DFT results

| crystal | symmetry | functional | heat of formation [eV per atom] |
|---|---|---|---|
| CuYIn | #194 | OFR2 | -0.43 |
| Cu2NbAs2 | #164 | r2SCAN | -0.16 |